Calculations on a Ge<sub>Y</sub> center in cubic yttrium sesquioxide (on the Y site with 6 O neighbours at a mean 2.28 Å, net spin 0 μB at charge -1 and 1 μB at charge -2, in a metastable form at charge -1) with r2SCAN (remark: one vibration describes it poorly; from an extrapolated curve; such barriers missed their lab check, and real ones can be far lower) yield a Marcus barrier for conduction-band electron capture by the -1 charge state of 0.16 eV.